Simulation summary

Crystal	Symmetry	Theory	DOS within ~0.4 eV of EF [states/eV per atom]
NbMo3S7Se	Pm, No. 6	rev-vdW-DF2	0.309